Calculated properties

formula & case & method & remark & result \\
\hline
a-GaZnO (Ga:Zn = 2:1) & Zn atom (neighbours O at 1.98, 2.00 and 2.01 Å; H at 1.63 Å; nearest metal Ga at 2.77 Å; 1.63 Å from the defect) at interstitial H (charge -1; as H on metal; nearest metals Zn at 1.6 Å, Ga at 1.8 Å, Ga at 2.9 Å, Zn at 3.1 Å and Zn at 3.2 Å) & LAK ΔSCF on r²SCAN geometries & not checked against measurements; a learned potential made the glass; usually not the lowest form at this charge; without the cell's charged background, about 0.2 eV higher per unit of positive charge & core-level Zn 2p binding-energy shift (relative to its element's mean in the defect-free film) -0.15 eV \\
gaseous (CH2SiCl2)2 & name: 1,1,3,3-tetrachloro-1,3-disilacyclobutane & binary-encounter-Bethe (BEB) theory on G0W0 levels//ωB97X-D3(BJ) & not checked against measurements & electron energy at the peak of the ionization cross section 68 eV \\
amorphous In-Zn oxide (In:Zn = 5:1) & O atom (bonded to 3 In; to 4 In without the defect; 2.61 Å from the defect) at an O vacancy (charge +2; the missing O was bonded to 4 In; nearest metals In at 2.2 Å, In at 2.2 Å, In at 2.4 Å, In at 2.4 Å and In at 3.0 Å) & DFT-r2SCAN & not checked against measurements; a learned potential made the glass; without the cell's charged background, about 0.2 eV higher per unit of positive charge; with the core hole its sign may differ & initial-state O 1s binding-energy shift (relative to its element's mean in the defect-free film) 0.20 eV; initial-state O 1s binding-energy shift (relative to the same atom without the defect) 0.29 eV \\
amorphous phase of In-Ga-Zn-O with 2:1:1 cation stoichiometry & O atom (bonded to 1 In, 1 Ga and 2 Zn; 3.30 Å from the defect) at interstitial H (charge +1; as a hydroxyl; nearest metals Ga at 2.3 Å, In at 2.6 Å, In at 2.8 Å, Ga at 3.1 Å and In at 3.2 Å) & DFT-r2SCAN & not checked against measurements; a learned potential made the glass; includes a lasting rearrangement of the glass; without the cell's charged background, about 0.2 eV higher per unit of positive charge; with the core hole its sign may differ & initial-state O 1s binding-energy shift (relative to its element's mean in the defect-free film) 0.12 eV; initial-state O 1s binding-energy shift (relative to the same atom without the defect) -0.04 eV \\